[one-shot HSE06 on r2SCAN+rVV10 orbitals and geometries] vacuum-separated HfO2 (101) slab containing 6 cation planes and constructed from the tetragonal structure (space group P42/nmc), Miller indices referred to a 3.6 × 3.6 × 5.2 Å cell, clean surfaces, 2 In substituting for Hf and 1 O vacancy per 45 Å² cell, dopants in the central layers (remark: not checked against measurements; the doped film is only metastable; the k-mesh can miss a band edge): higher-vacuum-level-side electron affinity = 2.75 eV
[HSE06 on r2SCAN+rVV10 geometries] vacuum-separated Hf0.5Zr0.5O2 (001) slab containing 6 cation planes and constructed from the tetragonal structure (space group P42/nmc), hkl relative to a 3.6 Å × 3.6 Å × 5.2 Å cell, alternating Hf and Zr cation planes, each surface covered with 4 H2O per 26 Å² cell (remark: not checked against measurements; it may have no barrier to the lower form; some molecules are loosely bound and turn easily; sensitive to the arrangement of H; only metastable; the k-mesh can miss a band edge): bulk-referenced EA on the higher-vacuum-level side of the slab = 2.38 eV, depth of the bulk conduction band minimum below vacuum on the lower-vacuum-level side = 2.30 eV
[r2SCAN+rVV10] unsupported 10-cation-layer (111) slab cleaved from ferroelectric o-HfO2 (Pca21), 4 adsorbed H2O per face in a 45 Å² cell, negative face given 1 H⁺ taken from the positive face, polar direction c (remark: not checked against measurements; the lowest empty level may be a vacuum state; some molecules are loosely bound and turn easily; sensitive to the arrangement of H; the k-mesh can miss a band edge): χ (P⁺ surface) = 1.81 eV, electron affinity (negative polarization face) = 0.48 eV, calculated band-gap energy (counting any surface states) = 4.3 eV
[HSE06 on r2SCAN+rVV10 geometries] unsupported (100) nanosheet comprising 6 cationic layers of orthorhombic Pbcn-ZrO2, planes indexed using lattice constants 5.0, 5.6, 5.2 Å, after adsorption of 1 HF on each face of the 29 Å² cell (remark: not checked against measurements; the Pbcn crystal isn't quite a minimum; sensitive to the arrangement of H; the k-mesh can miss a band edge): EA (bulk band edge, mean of both faces) = 3.04 eV
[one-shot HSE06 on r2SCAN+rVV10 orbitals and geometries] substrate-free ultrathin film of anatase-type TiO2 (parent space group I41/amd, (101) orientation, 6 cation layers), 2×1 lateral cell (39 Å²), no adsorbates, 2 substitutional Sm at Ti sites and 1 V_O, dopants in the subsurface cation layer (remark: not checked against measurements; one-shot gaps come out too wide in this compound; the k-mesh can miss a band edge; 4f levels left out): surface electron affinity on the side of the slab closer to the dopants = 3.55 eV, E_vac − E_CBM at the far surface = 4.12 eV, calculated band-gap energy (counting any surface states) = 4.3 eV